(110) chalcopyrite lithium indium telluride surface by r²SCAN -> ionization potential 5.85 eV
NiCo2(AsO4)2 (C2/m), temperature: 300 by Boltzmann equation in the hybrid HSE06 (remark: without scattering by spins) -> mean lattice thermal conductivity in HSE06 at 300 K 9.1 W/(m K), lattice thermal conductivity in its worst direction at 300 K by the Boltzmann equation in HSE06 8.23 W/(m K), ratio of the best direction's lattice thermal conductivity to the worst's at 300 K by the Boltzmann equation in HSE06 1.23
ilmenite potassium metaantimonate, temperature: 300 by HSE -> lattice thermal conductivity in its best direction at 300 K by the Boltzmann equation in HSE06 8.40 W/(m K), mean lattice thermal conductivity with one isotope of each element at 300 K by the Boltzmann equation in HSE06 6.42 W/(m K), share of the heat-carrying phonons' scattering that is by four-phonon collisions at 300 K by the Boltzmann equation in HSE06 6.4 %, free path beyond which half of the heat is carried at 300 K by the Boltzmann equation in HSE06 33.9 nm, lattice thermal conductivity along a at 300 K by the Boltzmann equation in HSE06 8.40 W/(m K), lattice thermal conductivity along b at 300 K by the Boltzmann equation in HSE06 8.40 W/(m K)
Cs2Cl (I4/mmm), spin-orbit: if heavy by r²SCAN -> resistivity at 300 K of a square wire 8 nm wide in r2SCAN, with any correction for spin-orbit coupling 41.8 μΩ cm
Y2PaRu2 (C2/c) by linear response in PBEsol -> electron-phonon coupling λ 1.47
MoGeAs (C2/m), temperature: 300 by Boltzmann equation in PET-MAD, on a structure that the potential relaxed and DFT didn't -> mean width of the phonons, as a share of their frequency, at 300 K by the Boltzmann equation in a learned potential 0.63 %, share of the lattice thermal conductivity that is tunnelling between modes at 300 K by the Boltzmann equation in a learned potential 0.96 %, share of the heat-carrying phonons' scattering that is by four-phonon collisions at 300 K by the Boltzmann equation in a learned potential 5.1 %, free path beyond which half of the heat is carried at 300 K by the Boltzmann equation in a learned potential 44.4 nm
NaB3Se5 (Pna2_1) by DD-r2SCANH with spin-orbit coupling -> calculated band gap 3.83 eV
LuSc3Mo4C8 (P-3m1) by GGA-PBEsol -> logarithmic mean energy of the phonons that couple 26.9 meV, London penetration depth without defects 71 nm, coherence length without defects 6 nm, spread of the superconducting gap over the Fermi surface 32 %, product of λ and the phonons' mean square energy 2084 meV²
(0001) HfTa8Pt8AuGa9 surface (P31m) by r²SCAN (remark: may be polar) -> surface energy 1.87 J/m²
MoSiC2 (P6_3mc) by r²SCAN -> formation energy 0.14 eV per atom
Y2Au6Si3 (P-62m) by r²SCAN -> volume 19.3 Å³ per atom
Hf4Ru3CuSb4 (P-43m), spin-orbit: if heavy by Ziman's formula (on r2SCAN's electron-phonon coupling, with PBEsol's spin-orbit correction) -> rise of the phonon-limited resistivity with temperature at 300 K in r2SCAN, with any correction for spin-orbit coupling 0.363 % per K
PtSi2 (Cmce) by r²SCAN -> spin polarisation of the current, negative for the minority spin 0.00 %, lowest plasma frequency of any direction 3.96 eV, highest plasma frequency of any direction 5.16 eV, resistivity times mean free path 20.2 10⁻¹⁶ Ω m², resistivity times mean free path, along the best axis 15.2 10⁻¹⁶ Ω m², resistivity times mean free path, along the worst axis 27.4 10⁻¹⁶ Ω m²
TiTc2Al (Fm-3m) by r²SCAN -> shear modulus 64 GPa, Young's modulus 174 GPa
Cs7NaPb8 (Pa-3) by HSE -> calculated band gap 1.38 eV
FeCoGa (P-3m1) by r²SCAN -> volume 12.0 Å³ per atom